According to r2SCAN, an ordered alloy with Hf substituting for 1 of 16 Mo atoms in Mo [Im$\bar{3}$m] (neutral Mo15Hf cell of symmetry Pm-3m, in tension along [100], other stresses relaxed) (remark: not checked against measurements; earlier instabilities weren't tested) has an ideal tensile strength (ITS, first local maximum in true stress) of 29.2 GPa, an engineering tensile strain at peak stress of 12.5 % and a solute-induced relative change in the host's ideal strength in tension of -7.5 %.
According to r²SCAN ΔSCF on r²SCAN+rVV10 geometries, a C atom (in a molecule with no bond to the surface; bonded to 2 H and 2 C; one of 2 alike) of intact adsorbed butanal on trimethylsilylated α-cristobalite SiO$_{2}$(101) (2.4 OSiMe3/nm², 2.4 OH/nm²) (coverage 0.61 per nm²) (remark: its lab check passed, but had no case like this; one of several forms of this termination; at best metastable, as a reacted form is lower) has a C 1s BE (vs. E$_{vac}$ of the adsorbate-free surface, one-point calibration to experiment) of 290.12 eV.